amorphous Zr2Al2O7, reaction Al-O + H2O → Al-OH + H-O of one molecule with one Al-O bond, at one 1.81 Å bond picked as typical, with the attacked Al bonded to 5 O, and the leaving O to 1 Al and 2 Zr at angles of 112° and 133° to the bond by r²SCAN+rVV10 (remark: this method missed its lab check on reaction energies; a learned potential made the glass; other bonds change too; the search is unsure in glasses with a metal; the attacked bond doesn't fully break) => ΔE_r with respect to the isolated gas molecule and the empty glass host (exothermic if < 0) 0.64 eV
a-InGaZnO (In:Ga:Zn = 4:1:1), O atom (bonded to 3 In and 1 Zn; 3.03 Å from the defect) at an O vacancy (charge +2; the missing O was bonded to 2 In and 2 Zn; nearest metals In at 2.0 Å, Zn at 2.4 Å, In at 2.7 Å, Zn at 2.8 Å and In at 3.4 Å) by HSE06 on r²SCAN geometries (remark: such values missed their lab check; a learned potential made the glass; includes a lasting rearrangement of the glass) => ¹⁷O NMR quadrupolar coupling parameter C_Q 1.91 MHz